Simulation summary

Q: What does HSE06 give for a neutral Ti antisite on the Ru site (next to 8 Ru and 4 Ti) in TiNbRu6 (P4/mmm) (32-atom host supercell)?
A: The electronic DOS in a window of about ±0.4 eV centered on the Fermi energy is 0.863 states/eV per atom.